GGA-PBEsol gives a (110)-oriented surface of WPtNi in I4mm (7.7 Å film) a specific surface energy of 2.96 J/m².

GGA-PBEsol predicts that Sc$_4$NiCu$_3$ in P4/mmm has a c$_{33}$ of 147.9 GPa, a c$_{44}$ of 51.40 GPa, a Poisson's ratio from the Hill-averaged bulk and shear moduli of 0.311, an isotropic aggregate V$_P$ of 5.443 km s⁻¹, a polycrystalline transverse sound velocity of 2.853 km s⁻¹ and a Debye temperature derived from elastic moduli of 375.5 K.

HSE predicts that Te substituting for Zr (8-fold site) in Zr3GeO8 in I-42m (1 in 6) has a calculated largest spacing between adjacent energy levels near the Fermi level of 4.362 eV and a calculated energy gap between occupied and unoccupied states of 4.362 eV.

HSE gives the point defect $\mathrm{Au_{Ag}}$ in TiAg$_2$Al$_9$ in P4/mmm (1 in 8) a density of states within about 0.4 eV of the Fermi energy of 0.329 states/eV per atom.

GGA-PBEsol predicts that the point defect $\mathrm{Zn_{Ga}}$ in VRh$_3$Ga$_2$ in P4/mmm (1 in 8) has a density of states within about 0.4 eV of the Fermi energy of 0.586 states/eV per atom.

GGA-PBEsol gives TaWAu in P4/nmm a mean atomic volume of 16.6 Å3/atom.

EV93 gives the point defect $\mathrm{Pt_{La}}^{0}$ (site 2 of 4) in La$_8$Ru$_3$Pt$_2$ in P$\bar{1}$ (26-atom cell) a density of states within about 0.4 eV of the Fermi energy of 0.660 states/eV per atom.

HSE predicts that Ca$_2$MnTaO$_6$ in P2$_1$/m (remark: doubtful) has a calculated largest spacing between adjacent energy levels near the Fermi level of 1.774 eV.